Simulation summary

Compound, Case, Theory, Weight of B-centered 2s orbitals in the vertical-ionization hole orbital [%], Weight of B-centered 2p orbitals in the vertical-ionization hole orbital [%], Weight of I-centered 5p orbitals in the vertical-ionization hole orbital [%], Weight of F-centered 2p orbitals in the vertical-ionization hole orbital [%], Residual weight of the vertically ionized orbital after projecting out the occupied free-atom shells [%], rms radius of the hole orbital for vertical ionization [Å]
gaseous BFI, name: fluoroiodoboron, ωB97M-V//ωB97X-D3(BJ), 30, 29, 27, 7, 8, 1.8